{"compound": "(101)-oriented α-cristobalite SiO₂ with 2.4 O–TMS and 2.4 OH surface groups per 100 Å²", "system": "band of the antisymmetric C-H stretch of CH3 bonded to Si (24 modes per cell), 1.6 nm² cell", "method": "rev-vdW-DF2", "remark": "not checked against measurements; one of several forms of this termination", "infrared intensity per cell for polarization perpendicular to the surface [km/mol]": 33}